With RPBE//rev-vdW-DF2, we obtain for the reaction CCHC(C)O* → CCHCO* + C* on Ru(10-15) an activation energy (E_a) relative to the adsorbed reactant state of 1.31 eV.